Computed values

Q: What does DFT (r2SCAN) give for tetragonal Cr1 O5 Se1 (P4/n, No. 85)?
A: The maximum spin magnetic moment on a single atom is 2.360 μ_B.

Task: estimate the DFT (PBE) result for V6Ni11B4C (C2/m).
Answer: maximum spin magnetic moment on a single atom 0.150 μ_B